DFT results

With r²SCAN+rVV10, we obtain for the reaction O-H* + HfCl4 → O-HfCl3* + HCl at a full inhibitor layer of 1,3-dimethylimidazol-2-ylidene (bound by IMe + H* → C5H9N2*; 0.7 per nm²) on amorphous SiO2 with 4.1 OH per nm² (1.45 nm² cell) (remark: one patch of a glass that a learned potential made; the slab has a lower form) a d(H–Cl) of the reacting pair at the TS of 1.39 Å, a d(Hf–O) of the reacting pair at the TS of 2.03 Å, a d(O–H) of the reacting pair at the TS of 1.46 Å and a d(Hf–Cl) of the reacting pair at the TS of 2.93 Å.
With r²SCAN+rVV10, we obtain for H adatom on the bare α-MoO$_{3}$(010) surface (adsorbate loading of 0.77 per nm²) a minimum H-O distance between adsorbate H and surface O of 0.97 Å.
With LDA + Landauer transport, we obtain for Co substituting for Si at the Σ11 (113)[1-10] symmetric tilt grain boundary in fluorite CoSi2 (1.07 solute atoms per nm²) (remark: the same calculation in r2SCAN missed its lab check on pure metals' clean boundaries; what a magnetic solute adds depends strongly on the functional; the functionals differ on the solute's moment; may not be converged; its magnetic state is unsure) a RA_↑ of 3.23 fΩ m² and a spin-resolved specific resistance (spin down) of 3.23 fΩ m².
With r²SCAN+rVV10, we obtain for Pca2₁ ZrO$_{2}$ ((111)-oriented film, -1% biaxial strain) a Z*(Zr), mean of 5.38 e and a Z*(O), mean of -2.69 e.
Calculations on the reaction intermediate for Ge–Si bond cleavage by F⁻ in GeH$_{2}$(SiH$_{3}$)-SiH$_{3}$ (SiGe cluster model) in aqueous solution (3 further explicit waters, etchant at 1 mol/L, direct path with no adduct; at this point: with the bond broken and a new group on the center) with B3LYP-D4/C-PCM yield a Ge–Si distance to the leaving group of 4.472 Å.
With ωB97M-V/SMD//B3LYP-D4, we obtain for the aqueous cleavage of the Si-N bond of SiF3-N(SiH3)2 (a cluster model of silicon nitride) by H3PO4 with H3O⁺ (3 further explicit waters, etchant at 1 mol/L, its parts already together, associative path) (remark: this method missed its lab check) a relative Gibbs energy of the post-reaction complex (25 °C, separated reactants as zero) of -5.8 kJ mol⁻¹.
Calculations on ZrSi2-type Ge$_{2}$Lu (orientation-averaged, single crystal, diffuse surface scattering (p = 0)) with PBEsol + a Boltzmann size-effect model (remark: not checked against measurements; its bulk resistivity comes from a calculation that missed its lab check) yield a resistivity at 295 K for a film thickness of 5 nm of 34.0 μΩ·cm, a resistivity at 295 K for a film thickness of 10 nm of 27.1 μΩ·cm, a resistivity at 295 K for a film thickness of 20 nm of 23.5 μΩ·cm and a resistivity at 295 K for a film thickness of 50 nm of 21.4 μΩ·cm.
Calculations on C diffusing along a symmetric Σ5 (210)[001] tilt boundary in BCC niobium with RPBE (remark: the same calculation in r2SCAN missed its lab check) yield a C_i migration barrier, [001] direction of 1.38 eV and a C_i migration barrier, [1$\bar{2}$0] direction of 1.93 eV.
With r²SCAN+rVV10//rev-vdW-DF2, we obtain for PF3 adsorbed on Si-terminated NiSi2(111) (remark: the same calculation in rev-vdW-DF2 missed its lab check on binding energies) a ΔG of adsorption at 200 °C and a pressure of 10 Pa, harmonic adsorbate model of 0.80 eV, a ΔG of adsorption at 300 °C and a pressure of 10 Pa, harmonic adsorbate model of 1.03 eV and a ΔG of adsorption at 400 °C and a pressure of 10 Pa, harmonic adsorbate model of 1.25 eV.
Calculations on an O atom (neighbours Zn at 1.90 Å (which has 4 O), In at 2.04 Å (6 O), Zn at 2.12 Å (4 O), In at 2.24 Å (6 O)) in amorphous In-Ga-Zn oxide (In:Ga:Zn = 5:1:6) (defect-free, quenched sample 4, 1 eV broadening, energy scale calibrated to ZnO's measured peak) with r²SCAN with half a core hole (remark: such values missed their lab check; a learned potential made the glass) yield an O K-edge onset energy (σ = 0.25 Mb) of 531.68 eV, a center of gravity of the O K-edge absorption from 528 to 548 eV of 538.74 eV, an energy position of peak 1 of 2 in the O K-edge X-ray absorption near-edge structure of 534.0 eV and an O K-edge absorption peak energy (2nd of 2 peaks) of 538.4 eV.
With r²SCAN+rVV10, we obtain for the reaction H(surface) + 1/2 F2(g) → F(surface) + 1/2 H2(g) on Si(111):H (one H per top Si atom) after 5.2 nm⁻² of the H is displaced by F (1.15 nm² surface cell) (remark: this method missed its lab check on metals) a mean reaction energy between zero coverage and this coverage of -3.81 eV.
With LAK on r²SCAN geometries, we obtain for an O atom (bonded to 1 In, 1 Ga and 1 Zn at 1.84 to 2.08 Å) in amorphous InGaZnO4 of low density (5.24 g/cm³) (defect-free, quenched sample 8) (remark: such values missed their lab check; a learned potential made the glass) an oxygen-17 quadrupolar coupling C_Q of 4.89 MHz.